Computed values

According to r2SCAN, stannite Cu₂MnGeSe₄ has a modulus of rigidity (Hill average) of 24.35 GPa, a Hill-averaged Young's modulus of 64.94 GPa, an elastic tensor component C11 of 85.94 GPa, an elastic tensor component C12 of 58.40 GPa, an elastic tensor component C13 of 53.57 GPa and an elastic tensor component C33 of 83.18 GPa.
At the PET-OMat-S (machine-learned potential) level, LiSnH [P2₁/m] shows a modulus of rigidity (Hill average) of 12.82 GPa, a Hill-averaged Young's modulus of 31.71 GPa, an isotropic Poisson ratio (VRH) of 0.237, a polycrystalline longitudinal sound velocity of 3.006 km s⁻¹, a v_t (polycrystal) of 1.765 km s⁻¹ and a θ_D from elastic constants of 226.4 K.